{"formula": "RhPd", "case": "(110) film, about 8 Å thick ({100} on the underlying cubic axes), with Fe for the outermost Pd", "xc": "PBEsol", "magnetic moment per atom [μB per atom]": 1.1}